Computed values

TaNb3Mo [P-1], (010) surface, 10.3 Å film; optPBE-vdW; work function 3.9 eV
Mg-Cu compound Mg5Cu [#189], (10-10) surface, slab thickness = 18.4 Å; HSE06; work function 3.4 eV
Hf-Rh-Au compound Hf2Rh2Au [#127], (101) surface, slab thickness = 10.3 Å; r2SCAN+SOC; work function 3.8 eV
Ba5Ca, (10-10) film, about 13 Å thick ({11-20} on the underlying hexagonal axes), with Mg for the outermost Ba; HSE06 (remark: doubtful: this k-mesh is coarse for a metal); work function 3.0 eV
tantalum molybdenum nitride Ta3MoN4 [#10], (110) surface, slab thickness = 7.5 Å; HISS; work function 4.5 eV
V-Pd-Au compound VPdAu [#107], (110) surface, slab thickness = 5.8 Å; HSEsol; work function 4.8 eV
Ca-Zn-Al compound Ca6ZnAl [#139], (100) surface, slab thickness = 7.9 Å; PBEsol; work function 3.0 eV
Cr-Fe-Co-Ga compound CrFeCoGa [#216], (110) surface, slab thickness = 6.0 Å; vdW-DF (remark: doubtful); work function 4.6 eV
Pt4NiCu5, (100) film, about 13 Å thick (on the ordered crystal's own axes), with Ag for the outermost Cu; r2SCAN (remark: doubtful); work function 4.7 eV
V-Rh compound VRh, slab model of the (001) surface, film thickness ~13 Å, plane indexed on the ordered lattice; v2-sregTM; work function 4.9 eV
nickel silicide Ni3Si4 [#166], (10-11) surface, slab thickness = 9.3 Å; PBEsol; work function 4.9 eV
Hf-Mo-In compound Hf2MoIn [#123], (110) surface, slab thickness = 9.7 Å; MGGAC; work function 4.7 eV
Ru2Si [Pnma], (010) surface, 6.0 Å film; PBEsol; work function 4.9 eV
Ca-Ni-Ga compound CaNi2Ga2 [#129], (100) surface, slab thickness = 6.2 Å; mBEEF; work function 3.9 eV
C2Hf3N3Ti2(010) [#44], slab thickness = 4.5 Å; LDA; work function 2.8 eV
strontium niobium oxide Sr2NbO4 [#139], (100) surface, slab thickness = 8.0 Å; PBEsol; work function 2.0 eV